Simulation summary

We ran r2SCAN on Ce2GeSi (P21/m, no. 11) and found that its total magnetic moment per atom is 0.00 μ_B/atom.
We ran r2SCAN+rVV10 on K3Au (Cmcm, no. 63) and found that its total magnetic moment per atom is 0.00 μ_B/atom.
We ran r2SCAN+U on PbTi2O6 (C2/m) and found that its total magnetic moment per atom is 0.00 μ_B/atom.
When Cu5Si (P-62m, no. 189) is calculated with r2SCAN, the total magnetic moment per atom is 0.00 μ_B/atom.
We ran r2SCAN on Ir15Ga16 (Fm-3m) and found that its total magnetic moment per atom is 0.00 μ_B/atom.
We ran r2SCAN+rVV10 on CoNi24Bi15S16 (Pm) (remark: the magnetic order is undecided) and found that its total magnetic moment per atom is 0.04 μ_B/atom.
When (NO2)8(ClF6)(PF6)7 (Cmmm) is calculated with HSE06+D3, the total magnetic moment per atom is 0.00 μ_B/atom.
When RbK2SnBS5 (Cm, no. 8) is calculated with r2SCAN+rVV10, the total magnetic moment per atom is 0.00 μ_B/atom.
We ran r2SCAN+U+rVV10 on tetragonal CuO (I4/mmm, no. 139) and found that its total magnetic moment per atom is 0.00 μ_B/atom.
We ran r2SCAN+rVV10 on Na2Si7As6 (C2/m, no. 12) and found that its total magnetic moment per atom is 0.00 μ_B/atom.
When MgSb2O6 (P-31m, no. 162) is calculated with r2SCAN+rVV10, the total magnetic moment per atom is 0.00 μ_B/atom.
When Li2MgHfZrN4 (P3m1) is calculated with r2SCAN, the total magnetic moment per atom is 0.00 μ_B/atom.
We ran r2SCAN on BN (P-6m2, no. 187) and found that its total magnetic moment per atom is 0.00 μ_B/atom.
We ran r2SCANh on SrZn15TeS15 (Pmn21, no. 31) and found that its total magnetic moment per atom is 0.00 μ_B/atom.
We ran r2SCAN on CoMnMoN3 (Cm, no. 8) and found that its total magnetic moment per atom is 0.00 μ_B/atom.
We ran r2SCANh on Cu6Cd5PdAl6S18 (Cm, no. 8) and found that its total magnetic moment per atom is 0.00 μ_B/atom.